Calculated properties

SbAsS3 [Pnma, #62]
functional: r²SCAN+D3(BJ)
lattice constant a: 11.26 Å
lattice constant b: 3.706 Å
lattice constant c: 11.29 Å

Ga3Al3N2P4 [Pm, #6], germanium-on-gallium substitution (Ge(Ga)) (next to 3 N), 1 in 6
functional: revTPSS
remark: doubtful: it includes the strain energy of another functional's geometry
substitution energy: 1.5 eV

V3Mo, (100) surface slab, about 9 Å thick ({100} on the underlying cubic axes)
functional: r2SCAN
density of states within about 0.2 eV of the Fermi level: 1.397 states/eV per atom

(010) Pb4S3Se surface [Pmmn, #59], 9.0 Å film
functional: MS0
electron affinity: 3.4 eV

(100) CoPd2 surface [C2/m, #12], 19.4 Å film
functional: HSE06
work function: 4.5 eV

HfNb7Al2C6 [P3m1], B substituting for C (site 6 of 6), 16.7% B
functional: r2SCAN
density of states within about 0.4 eV of the Fermi level: 0.234 states/eV per atom

Al5N4As [Cm, #8], tin-on-aluminum substitution (Sn(Al)) (next to 4 N), 1 in 15
functional: PBEsol
density of states within about 0.4 eV of the Fermi level: 0.123 states/eV per atom

ScGe2TaO8 [I-4, #82], molybdenum-on-tantalum substitution (Mo(Ta)), 1 in 4
functional: PBEsol
calculated gap between filled and empty levels: 0.878 eV